Simulation summary

| Compound | System | Theory | Remark | Base-10 logarithm of the uptake rate on W(110) relative to SiO2 at 150 °C | Base-10 logarithm of the uptake rate on W(110) relative to SiO2 at 250 °C | Base-10 logarithm of the uptake rate on W(110) relative to SiO2 at 350 °C |
|---|---|---|---|---|---|---|
| bare tungsten(110) versus amorphous SiO2, OH coverage 4.1 nm⁻² | initial uptake of tetrakis(ethylmethylamido)hafnium after the inhibitor aniline (100 Pa; a full layer wherever it stays), precursor at 10 Pa | transition-state theory on r²SCAN+rVV10 (no better than guessing on published processes) | this method missed its lab check on sticking probabilities; first steps on ideal surfaces, not a film's selectivity; one patch of a glass that a learned potential made; the slab has a lower form; this approach missed its lab check on selectivity; uptake on SiO2 may be too high; uptake on W(110) is rough | -2.1 | -3.9 | -5.0 |